gaseous TiCl3(OSiH3), name: trichloro(siloxo)titanium
functional: binary-encounter-Bethe (BEB) theory on Hartree-Fock orbitals with an ωB97M-V threshold
remark: not checked against measurements; Hartree-Fock's electronic state may differ from DFT's
total ionisation cross section σ_ion for 100 eV electrons: 16.1 Å²
total ionisation cross section σ_ion for 200 eV electrons: 12.8 Å²
total ionisation cross section σ_ion for 500 eV electrons: 7.51 Å²
total ionisation cross section σ_ion for 1000 eV electrons: 4.55 Å²

gaseous Si(SiH3)Cl3, name: trichloro(silyl)silane
functional: binary-encounter-Bethe (BEB) theory on Hartree-Fock orbitals with an ωB97M-V threshold
remark: not checked against measurements
total ionisation cross section σ_ion for 100 eV electrons: 14.9 Å²
total ionisation cross section σ_ion for 200 eV electrons: 11.4 Å²
total ionisation cross section σ_ion for 500 eV electrons: 6.45 Å²
total ionisation cross section σ_ion for 1000 eV electrons: 3.85 Å²

gaseous AsCl2(SH), name: dichloro(sulfanyl)arsine
functional: binary-encounter-Bethe (BEB) theory on Hartree-Fock orbitals with an ωB97M-V threshold
remark: not checked against measurements
total ionisation cross section σ_ion for 100 eV electrons: 12.6 Å²
total ionisation cross section σ_ion for 200 eV electrons: 9.59 Å²
total ionisation cross section σ_ion for 500 eV electrons: 5.41 Å²
total ionisation cross section σ_ion for 1000 eV electrons: 3.23 Å²

gaseous NtBu, name: tert-butylnitrene
functional: binary-encounter-Bethe (BEB) theory on Hartree-Fock orbitals with an ωB97M-V threshold
remark: not checked against measurements
total ionisation cross section σ_ion for 100 eV electrons: 11.7 Å²
total ionisation cross section σ_ion for 200 eV electrons: 9.39 Å²
total ionisation cross section σ_ion for 500 eV electrons: 5.55 Å²
total ionisation cross section σ_ion for 1000 eV electrons: 3.37 Å²